DFT results

Compound	Method	ΔH_f [eV/atom]
G-phase Zr6Co16Ge7	r2SCAN meta-GGA	-0.4